DFT results

## tetragonal Ac3 Fe4 Nd1 O12 (P4_2/mmc)
r2SCAN+U results
ΔE_f: -2.82 eV/atom

## cubic C1 Ca1 Cd1 (F-43m)
r²SCAN results
ΔE_f: 0.34 eV/atom

## monoclinic Cs3 Fe1 S5 (C2/c)
r2SCAN+rVV10 results
ΔE_f: -1.01 eV/atom

## orthorhombic CALGO (Cmc2_1)
GGA-PBE results
ΔE_f: -3.15 eV/atom

## tetragonal Cd1 Mn3 Te4 (I-42m)
r²SCAN results
ΔE_f: -0.58 eV/atom

## tetragonal Cl2 Cs2 I2 Pb1 (I4/mmm)
r2SCAN+rVV10 results
ΔE_f: -1.68 eV/atom

## WB12 (Fm-3m)
GGA-PBE results
ΔE_f: 0.21 eV/atom

## tetragonal Fe1 O6 Re1 V1 (P-42_1m)
r2SCAN+rVV10 results
ΔE_f: -2.04 eV/atom

## rhombohedral Ni1 S4 Zr2 (R-3m)
r2SCAN+rVV10 results
ΔE_f: -1.50 eV/atom

## monoclinic B1 N5 Si2 Zn2 (P2_1)
r²SCAN results
ΔE_f: -0.91 eV/atom

## Ca13Ni2Zn2 (Immm)
r²SCAN results
ΔE_f: -0.04 eV/atom

## orthorhombic Mo1 O7 V1 Y2 (Imma)
r2SCAN+U results
ΔE_f: -3.08 eV/atom